First-principles data

rutile tin(IV) oxide (P4_2/mnm), Al_Sn-Al_Sn associate, charge -1, spin 1/2, about Cs symmetry, nucleus: Sn with 6 O at 2.04 to 2.21 Å, 2.21 Å from the atom with the most spin | PBEsol on HSE06 geometries (remark: the isotropic part lacks core polarization) | isotropic ¹¹⁹Sn hyperfine coupling a 193 MHz | axial ¹¹⁹Sn hyperfine coupling b (A∥ = a + 2b) 5.96 MHz
amorphous indium-zinc oxide (1:1 In:Zn), O atom (bonded to 2 In and 2 Zn; 3.89 Å from the defect) at interstitial H (charge -1; as a hydroxyl; nearest metals Zn at 2.6 Å, Zn at 2.6 Å, In at 2.7 Å, In at 2.7 Å and Zn at 3.0 Å) | r2SCAN meta-GGA (remark: not checked against measurements; a learned potential made the glass; it may ionize in a larger cell; metals trap two of the electrons, and in HSE06 such forms are almost never as stable as charge +1; includes a lasting rearrangement of the glass; without the cell's charged background, about 0.2 eV higher per unit of positive charge; with the core hole its sign may differ) | initial-state O 1s binding-energy shift (relative to its element's mean in the defect-free film) 0.05 eV | initial-state O 1s binding-energy shift (relative to the same atom without the defect) -0.03 eV
InP (F-43m), interstitial O at the P core of the 30° Shockley partial, Burgers vector 1/6⟨112⟩, line along ⟨110⟩, glide plane (111), core structure: glide set, with its core atoms paired along the line, one defect per 16.7 Å of line | r2SCAN meta-GGA | distance from O to its nearest atom (in the bulk, charge 0) 1.58 Å | Löwdin charge of O (in the bulk, charge 0) -0.77 e | relaxation volume (in the bulk, charge 0) 13.8 Å³
bixbyite In2O3 (Ia-3), Mo on In's site next to a vacancy of In, on the In site with 6 O neighbours at a mean 2.19 Å and the In site with 6 O neighbours at a mean 2.19 Å, net spin 1 μB at charge +3 and 0 μB at charge +2 | HISS (remark: one charge is never the lowest (negative U); this method missed its lab check) | transition level above valence band (+3/+2) 1.92 eV | transition level below conduction band (+3/+2) 1.63 eV
substitutional antimony on an ruthenium site in a-Ru72B28, averaged over sites | PBEsol on r²SCAN geometries (remark: not checked against measurements; a learned potential made the glass; some hops differ from the host atom's; sites were chosen for an easy hop of the host's atom) | binding energy to a neighbouring Ru vacancy (positive if they attract) 0.55 eV
amorphous GaF3 model, reaction Ga* + 3 F* + PMe3(g) → Ga vacancy + GaF3(PMe3)(g) at a top Ga atom (originally bonded to 5 F), 1.39 nm² surface cell | r²SCAN+rVV10 (remark: not checked against measurements; one site of one small amorphous model) | overall reaction energy per atom removed 1.26 eV
bare Co(0001), surface Co atom (bonded to 9 Co, and to In of the adsorbate; level with the adsorbate-free surface's top heavy atom; one of 2 alike) beside reacted InCl3 (split into In (on Co) and 3 × Cl (on Co)), coverage 1.19 per nm² | RPBE ΔSCF on r²SCAN+rVV10 geometries (remark: its lab check passed, but had no case like this; other products may be lower; about the mean of a spin-split line) | core-level Co 2p3/2 binding-energy shift (relative to the substrate's own line) -0.12 eV
V_Ti in a-TiB2, averaged over sites | r2SCAN meta-GGA (remark: not checked against measurements; a learned potential made the glass; sites were chosen for an easy hop of the host's atom) | barrier for a neighbouring Ti atom to hop in 1.71 eV